First-principles data

ScSnTe (P4/nmm) (P = 4 GPa) was studied in DFT-r2SCAN, where its near-Fermi-level density of states (DOS, window half-width ≈ 0.2 eV) equals 0.443 states/eV per atom.

rock-salt PbTe (Fm-3m) (+3.6% uniaxial strain along [111], other dimensions held) was studied in SevenNet-0 (machine-learned potential), where its strain-induced change in total energy equals 7.591 meV/atom and its uniaxial tensile stress (negative in compression) equals 1.879 GPa.

Ba2GaNbO6 (Fm-3m) was studied in DFT-HSE06, where its calculated lowest direct bandgap equals 4.828 eV.

KNa2ZnH5 (Immm) (biaxially strained by -1.5% in the (001) plane) was studied in r²SCAN+D3(BJ)-ATM, where its calculated energy band gap equals 1.3 eV.

Experimentally, TiO2 (rutile, P42/mnm) has a highest zone-centre phonon of 826 cm⁻¹ (B2g, highest Raman-active mode). titanium dioxide (TiO2) (Pmmn) was studied in DFT-r2SCAN (remark: without LO-TO splitting), where its highest-frequency Γ mode without LO–TO splitting equals 714 1/cm.

Within PBEsol on HSE06 bands + SOC, BeCdSeTe (Pmm2) (+1.5% axial strain in the [001] direction) is found to have a direction-averaged μ_e at 300 K of 481.8 cm2/V·s, a μ_n (∥ stress, 300 K) of 491.6 cm2/V·s, an average μ_e perpendicular to the stress direction at T = 300 K of 477.0 cm2/V·s, an orientation-averaged mobility of holes at 300 K of 121.0 cm2/V·s, a μ_h along the stress axis at 300 K of 83.17 cm2/V·s and an average hole mobility perpendicular to the stress at 300 K of 139.9 cm2/V·s.

L12 Pt3Pb was studied in PET-MAD-S 1.6 (machine-learned potential), where its lowest ω_opt(Γ) (< 0 if imaginary) equals 76.03 1/cm.

Within SevenNet-0 (machine-learned potential), WAgNi4 (F-43m) (remark: without LO-TO splitting) is found to have a highest-frequency Γ mode without LO–TO splitting of 412 1/cm.